DFT results

Cr2AlC(0001) on top of Xe(111); r2SCAN+rVV10; shortest distance across 4.09 Å; interface dipole 0.257 eV